First-principles data

Q: What does optB88-vdW give for Zr₂Sn(101) surface [I4/mcm] (10.9 Å film) (remark: doubtful: it includes the strain energy of another functional's geometry)?
A: The surface energy σ is 1.57 J/m2.

Task: estimate the r2SCAN result for ilmenite-type calcium stannate(101̄1) surface (18.2 Å film).
Answer: surface energy σ 1.46 J/m2

Task: estimate the HSE06 result for Hf₃Sb(100) surface [I4̄] (11.1 Å film) (remark: doubtful: it includes the strain energy of another functional's geometry).
Answer: surface energy σ 1.77 J/m2

Task: estimate the HISS result for a Ga_{Ge} center in BaRh₃Ge₂ [Imma] (1 in 12).
Answer: density of electronic states g(E) within roughly 0.4 eV on either side of the Fermi level 0.299 states/eV per atom